First-principles data

r²SCAN run on RbKCuF₆ in P312, no. 149 finished: VB1–VB2 splitting in the spin channel of the VBM = 0.69 eV, energy separation between the spin-up and spin-down valence-band maxima = 0.61 eV
r2SCAN+U+rVV10 run on C₁₄H₃₀CoN₂O₁₆ in P1̄, no. 2 finished: VB1–VB2 splitting in the spin channel of the VBM = 0.08 eV, energy separation between the spin-up and spin-down valence-band maxima = 0.08 eV
r²SCAN run on Rb2BaOs2O7 in I4/mmm finished: VB1–VB2 splitting in the spin channel of the VBM = 0.00 eV
r2SCAN+U run on Al₂V₄O₉ in C2/c, no. 15 finished: VB1–VB2 splitting in the spin channel of the VBM = 0.00 eV
r2SCAN+U run on Tl2FeF5 in P4/mmm finished: VB1–VB2 splitting in the spin channel of the VBM = 0.22 eV
r²SCAN run on Cm(CO3)F in P-62m finished: VB1–VB2 splitting in the spin channel of the VBM = 0.00 eV
r²SCAN run on CaZn₂TcN₄ in Pmn2₁, no. 31 finished: VB1–VB2 splitting in the spin channel of the VBM = 0.00 eV
r2SCAN+U+rVV10 run on Cs2CoPdO4 in C2/m finished: VB1–VB2 splitting in the spin channel of the VBM = 0.00 eV